First-principles data

According to DFT (PBEsol), Na2H4InO4Cl [P4/nmm] has an electron band mass of 0.46 m_e.
According to SCAN+rVV10, ordered Mo0.75W0.25Se3 [Cm] (remark: doubtful: the gap is so narrow that the bands may be inverted) has an electron band mass of 0.97 m_e.
According to HSE06 hybrid DFT, Mg2SnSi2O8 [C2/m] (on the lattice of Mg2SnGe2O8) has an electron band mass of 0.37 m_e.
According to r2SCAN+D3(BJ), C6Cl4O2 [P2_1/c] ((001) biaxial strain, ε = -1.5%) (remark: doubtful) has an electron band mass of 3.52 m_e.
At the DFT (PBEsol) level, GeO2 [Pbca] shows an electron band mass of 0.23 m_e.
At the r2SCAN meta-GGA level, CdLiLaAs2 [P3m1] shows an electron band mass of 0.55 m_e.
At the r2SCAN meta-GGA level, ordered Cs0.5Rb0.5Ag3Te2 [C2/m] (ε_[001] = -1.6%, uniaxial) shows an electron band mass of 0.67 m_e.
At the DFT (PBEsol) level, ordered AlP0.125As0.625Sb0.25 [R3m] shows an electron band mass of 0.34 m_e.
At the DFT (PBEsol) level, CuYSTe [P2_1/c] shows an electron band mass of 0.32 m_e.
According to r2SCAN meta-GGA, GeSc2Te4 [I-4m2] has an electron band mass of 0.46 m_e.
At the DFT (PBEsol) level, 3R-GaAgO2 (ε_[0001] = -0.8%, uniaxial) shows an electron band mass of 0.34 m_e.
At the r2SCAN+D3(BJ) level, TeAsI [C2/m] shows an electron band mass of 0.25 m_e.
At the mBJ level, Ti2LuYO7 [C2] (remark: doubtful) shows an electron band mass of 4.16 m_e.
At the r2SCAN meta-GGA level, calcite-type InBO3 shows an electron band mass of 0.44 m_e.
According to DFT-LDA, NbTlOBr4 [C2] has an electron band mass of 0.74 m_e.
At the DFT (PBEsol) level, AlLuH6 [R-3m] shows an electron band mass of 0.26 m_e.
At the DFT-LDA level, ordered CdSe0.5Te0.5 [P-4m2] (ε_[100] = +2%, uniaxial) shows an electron band mass of 0.04 m_e.
At the WC level, Ca2AlBiO6 [I4/m] shows an electron band mass of 0.37 m_e.
At the r2SCAN+D3(BJ) level, La2GeBr2 [P-3m1] (+2.25% shear deformation between [1-100] and [11-20]) (remark: doubtful) shows an electron band mass of 0.35 m_e.
According to r2SCAN meta-GGA, ordered Na0.5Li0.5BC [P-6m2] has an electron band mass of 0.36 m_e.
At the DFT (PBEsol) level, GaCd2LiSe4 [I-4] shows an electron band mass of 0.13 m_e.
At the r2SCAN+D3(BJ) level, CH4N2Se [P-42_1m] ((001) biaxial strain, ε = +1%) (remark: doubtful: the result may have an error that comes from the set-up or the analysis) shows an electron band mass of 1.84 m_e.
At the r2SCAN meta-GGA level, ordered Sn0.8Ge0.2S0.8Se1.2 [P3m1] (remark: doubtful: the gap is so narrow that the bands may be inverted) shows an electron band mass of 0.53 m_e.
At the rVV10 level, C5FeO5 [C2/c] (at 1 GPa) shows an electron band mass of 4.45 m_e.